Formula, Space group, Method, Result
Pd7AgSe2, I4/mmm, r²SCAN, average Bader charge of Pd 0.01 e; average Bader charge of Ag 0.15 e; average Bader charge of Se -0.12 e
PaHI6, C2/m, r2SCAN+rVV10, average Bader charge of Pa 2.13 e; average Bader charge of H 0.11 e; average Bader charge of I -0.37 e
Rb2CuPS4, Fddd, r2SCAN+rVV10, average Bader charge of Rb 0.84 e; average Bader charge of Cu 0.47 e; average Bader charge of P 1.53 e; average Bader charge of S -0.92 e
Mn4ZnAlC2, P-6m2, r²SCAN, average Bader charge of Mn 0.68 e; average Bader charge of Zn -0.27 e; average Bader charge of Al 0.29 e; average Bader charge of C -1.37 e
WCrB, Pmma, r²SCAN, average Bader charge of W 0.59 e; average Bader charge of Cr 0.52 e; average Bader charge of B -1.11 e
Sr5Ca6La, Immm, r²SCAN, average Bader charge of Sr 0.78 e; average Bader charge of Ca -0.22 e; average Bader charge of La -2.59 e
Y2AsO, R-3m, r²SCAN, average Bader charge of Y 1.75 e; average Bader charge of As -1.93 e; average Bader charge of O -1.57 e
Ca2NiPdZn, Imm2, r²SCAN, average Bader charge of Ca 1.31 e; average Bader charge of Ni -0.92 e; average Bader charge of Pd -1.34 e; average Bader charge of Zn -0.36 e
FrReF6, R-3m, r²SCAN, average Bader charge of Fr 0.98 e; average Bader charge of Re 2.93 e; average Bader charge of F -0.65 e
InGe2NbO8, I-4m2, r²SCAN, average Bader charge of In 2.10 e; average Bader charge of Ge 2.47 e; average Bader charge of Nb 2.94 e; average Bader charge of O -1.25 e
V4Co2N, Fd-3m, r²SCAN, average Bader charge of V 0.98 e; average Bader charge of Co -1.07 e; average Bader charge of N -1.76 e
TaPtSi, Pnma, r²SCAN, average Bader charge of Ta 1.28 e; average Bader charge of Pt -1.64 e; average Bader charge of Si 0.35 e